With r²SCAN, we obtain for the complex formed by the H interstitial and the H interstitial in zinc oxide (charge 0, atom: O with 4 Zn at 1.96 to 2.01 Å, 2.2 Å from the defect) a net Bader charge on O in the ground state of -1.27 e and a shift in the QTAIM atomic charge of O from its value in the defect-free crystal of 0.00 e. Calculations on the reaction O-H* + HfCp(OMe)3 → O-Hf(C5H5)(OMe)2* + MeOH (HfCp(OMe)3 = (cyclopentadienyl)trimethoxohafnium) on a-TiO2 slab with 4.1 surface OH per nm² (supercell area of 1.46 nm²) with optB88-vdW//r2SCAN+rVV10 (remark: not checked against measurements; one patch of a glass that a learned potential made) yield a reaction energy from the separated reactants to the adsorbed products of -2.40 eV, a reaction energy from the separated reactants to the separated products of -1.14 eV and an energy required to desorb the gaseous product of 1.26 eV. With scalar-relativistic r2SCAN, we obtain for the Hg–Bi pair (neutral atoms, isolated) (lowest state found, positive when the dipole vector (− to +) points toward Bi) a dipole at 1.6 Å internuclear separation of -0.49 D, a dipole at 1.8 Å internuclear separation of -0.93 D, a dipole at 2 Å internuclear separation of -1.26 D, a dipole at 2.2 Å internuclear separation of -1.54 D, a dipole at 2.4 Å internuclear separation of 0.73 D and a dipole at 2.6 Å internuclear separation of 0.56 D. With r²SCAN, we obtain for an In atom (neighbours O at 2.03, 2.10, 2.12 and 2.15 Å; nearest metal In at 3.04 Å; 2.24 Å from the defect) at an O vacancy (charge +1; the missing O was bonded to 4 In; nearest metals In at 1.8 Å, In at 2.1 Å, In at 2.2 Å, In at 2.6 Å and In at 3.6 Å) in amorphous multicomponent oxide with In, Ga and Zn cations in a mole ratio of 4:1:1 (remark: not checked against measurements; a learned potential made the glass; this method's Ga and In couplings were 30 to 70% too small in two measured radicals; the isotropic part lacks core polarization; this form is never the stable one in HSE06) an A_iso(¹¹⁵In) of 148 MHz, a smallest-magnitude principal value of the ¹¹⁵In hyperfine tensor of 137 MHz, a ¹¹⁵In A-tensor principal value (middle by absolute value) of 138 MHz and a ¹¹⁵In HFCC (largest-magnitude principal component) of 169 MHz. With RPBE + dilute-defect thermodynamics, we obtain for a Rh-on-Al antisite in rhodium aluminide in #221 (remark: not checked against measurements) an effective E_f of the defect in stoichiometric material at low T of 2.30 eV. With r2SCAN ΔSCF on r2SCAN+rVV10 geometries, we obtain for a Ta atom (in Cl4Ta; bonded to 4 Cl, and to 4 Mo of the surface) of the adsorbed product of the step TaCl5 → TaCl4* + Cl* on clean Mo(110) (θ = 0.89 nm⁻²) (remark: its lab check passed, but had no case like this; its calibration, in a metal, may not carry over; the product may have lower forms; less sure for a transition metal in a compound) a binding energy of the Ta 4f7/2 photoemission line (zero at the Fermi level, calibrated using one measured line) of 23.26 eV. Calculations on a Ga atom (bonded to 4 O; 2.80 Å from the defect) at interstitial H (charge -1; as H on metal; nearest metals In at 1.9 Å, In at 2.0 Å, Ga at 2.7 Å, Ga at 2.8 Å and Zn at 3.0 Å) in amorphous InGaZnO4 (cooled at 3 K/ps) with HSE06 on r2SCAN geometries (remark: such values missed their lab check; a learned potential made the glass; usually not the lowest form at this charge) yield a quadrupole interaction constant C_Q of the ⁷¹Ga nucleus of 24.0 MHz. Calculations on one copper atom adsorbed on a 1T-phase HfS2 monolayer with HSE06//r2SCAN+rVV10 (remark: the same calculation in r2SCAN+rVV10 missed its lab check on barriers; the program warned about an electronic state; may depend on the cell and k-mesh) yield an activation energy for adatom hopping along the easiest direction of 0.380 eV.